- CsCl-type ZnZr: optB86b-vdW formation energy per atom -0.30 eV atom⁻¹